{"formula": "InAl4PAs4", "sg": "Cm, no. 8", "xc": "r²SCAN", "remark": "doubtful", "conduction-band effective mass [m₀]": 0.34}
{"formula": "Pb4SnSTe4", "sg": "R3m, no. 160", "xc": "LDA", "remark": "doubtful: the gap is so narrow that the bands may be inverted", "conduction-band effective mass [m₀]": 0.11}
{"formula": "MgZn2SeTe2", "sg": "P3m1, no. 156", "xc": "PBEsol+U", "conduction-band effective mass [m₀]": 0.13}
{"formula": "LiCuHgSiS4", "sg": "I-4", "xc": "HISS", "conduction-band effective mass [m₀]": 0.26}
{"formula": "PbZn3S4", "sg": "P-43m, no. 215", "xc": "GLLB-SC", "conduction-band effective mass [m₀]": 0.31}
{"formula": "Cs2NaSbSe4", "sg": "I-42m, no. 121", "xc": "vdW-DF3-opt1", "conduction-band effective mass [m₀]": 0.71}
{"formula": "Ga5As4Sb", "sg": "Cm, no. 8", "xc": "HSE06", "conduction-band effective mass [m₀]": 0.05}
{"formula": "Mg4SnZnO6", "sg": "C2/m, no. 12", "xc": "r²SCAN", "conduction-band effective mass [m₀]": 0.77}